| formula | symmetry | method | CBM effective mass [m_e] |
|---|---|---|---|
| tetragonal FeGa₂S₄ | I-4, tetragonal | DFT-r2SCAN | 5.00 |